DFT results

Q: What does HSE06 ΔSCF give for an O atom (bonded to 1 Ga at 1.82 Å, 1 Zn at 1.87 Å and 1 In at 2.11 Å; 3.9 Å from the defect's centre; 4.3 Å into the amorphous InGaZn4O7 from the interface) at C on O's site with added H (charge -1; 1.6 Å into the amorphous InGaZn4O7 from the interface) in a stack of amorphous Al<sub>2</sub>O<sub>3</sub>/amorphous InGaZn<sub>4</sub>O<sub>7</sub> heterostructure (remark: atoms' shifts narrowly missed their lab check; one small model of the interface)?
A: The core-level O 1s binding-energy shift (relative to the mean line inside the amorphous InGaZn4O7 without the defect) is -0.50 eV.

Task: estimate the PBEsol ΔSCF on r²SCAN+rVV10 geometries result for an O atom (in CO; bonded to C) of reacted Mo(CO)6 (split into C5MoO5 (on Pd) and CO (on Pd)) on Pd(111) (clean surface) (areal coverage of 0.95 per square nanometer) (remark: not checked against measurements; other products may be lower).
Answer: core-level O 1s binding-energy shift (relative to O bonded to C in gaseous hexacarbonylmolybdenum, after adding the adsorbate-free surface's work function) -3.56 eV

Task: estimate the HSE06 ΔSCF on r²SCAN geometries result for a N<sub>O</sub>-H<sub>i</sub> pair in bixbyite scandium sesquioxide (charge 0, atom: O with 4 Sc at 2.06 to 2.19 Å, 2.7 Å from the defect) (remark: such values missed their lab check).
Answer: core-level O 1s binding-energy shift (relative to the perfect crystal) -0.09 eV

Q: What does r²SCAN ΔSCF give for an O atom (of a hydroxyl; neighbours Zn at 1.94 Å (which has 4 O), In at 2.02 Å (4 O); H at 1.025 Å; 1.02 Å from the defect) at an O vacancy holding two H (charge +2; as one H on metal and a hydroxyl; the missing O was bonded to 2 In and 2 Zn; nearest metals Zn at 1.9 Å, Zn at 1.9 Å, In at 2.6 Å, In at 2.9 Å and Zn at 3.3 Å) in a-InZnO (In:Zn = 1:5) (remark: a learned potential made the glass; without the cell's charged background, about 0.2 eV higher per unit of positive charge)?
A: The core-level O 1s binding-energy shift (relative to its element's mean in the defect-free film) is 0.83 eV.